| Crystal | Space group | Functional | Computed band-gap energy [eV] |
|---|---|---|---|
| ScCo6As4 | P-6m2 | r²SCAN | 0.0 |
| Y4In3(BAs2O8)(AsO4)6 | I-42m | B3LYP | 4.5 |
| Cd2OS | I-42d, No. 122 | DD-RSH-CAM with spin-orbit coupling | 1.8 |
| Sn2O3 | P21/c, No. 14 | G0W0 with spin-orbit coupling | 3.2 |
| ScAsO3 | R3m, No. 160 | HSE | 5.7 |
| UCl4F | I4/m, No. 87 | HSE | 3.6 |
| AgAlTeS | Cc | G0W0 with spin-orbit coupling | 2.7 |
| BiTeSe4 | P2/m, No. 10 | r2SCAN+rVV10 | 0.0 |
| Ag7CuGe4Se4S8 | P1, No. 1 | r2SCANh | 1.4 |
| Ti2Si2O7 | C2/m, No. 12 | PBE0 | 4.0 |
| NbIrZn | P-62m, No. 189 | r²SCAN | 0.0 |
| BeGeSb2 | I-42d | HSE | 0.5 |